First-principles data

Crystal; Space group; System; Theory; Result
La2P; I4/mmm; biaxial ε_∥ = -2.25%, (001) plane; LAK; density of states within about 0.2 eV of the Fermi level 1.103 states/eV per atom
ordered In0.5Al3.5NP3; Pmm2; +2.4% [010] uniaxial strain; PET-OMAD-S (machine-learned potential); volume 18.1 Å³ per atom
Ba2BiSbO6; R-3; +1% biaxial strain in the (0001) plane; QSGW; "onset of strong absorption (10 per μm) 4.901 eV; reflectance at 589 nm 12.45 %; refractive index at 589 nm 2.090; extinction coefficient at 589 nm 0.000; refractive index at 193 nm 2.538; extinction coefficient at 193 nm 0.797"
AgLaSeSO8; P3m1; biaxial ε_∥ = -1.2%, (0001) plane; HSEsol; calculated smallest direct gap 4.905 eV